First-principles data

| Crystal | Symmetry | Case | Theory | Computed energy band gap [eV] |
|---|---|---|---|---|
| SiSn | Imm2 | -1.2% biaxial strain in the (001) plane | HSE06 hybrid DFT | 0.26 |
| ordered TiGa0.5Al0.5 | P4/mmm | under biaxial strain of +2.25% in the (001) plane | DFT-LDA | 0.00 |
| Rb2Ni3S4 | Fmmm | - | rSCAN | 1.01 |
| CrTaTe4 | P2/m | - | LAK | 0.00 |